Simulation summary

## BiAgCaS3 (P21/m)
DFT (r2SCAN) results
r2SCAN gap without the coupling: 1.55 eV

## ordered MgI0.5Br1.5 (P-3m1)
DFT (r2SCAN) results
r2SCAN gap without the coupling: 4.95 eV

## Tl3(SO4)F (P-43m)
DFT (r2SCAN) results
r2SCAN gap without the coupling: 2.72 eV

## C10H8CdN6S2 (Cmce)
DFT (r2SCAN) results
r2SCAN gap without the coupling: 2.29 eV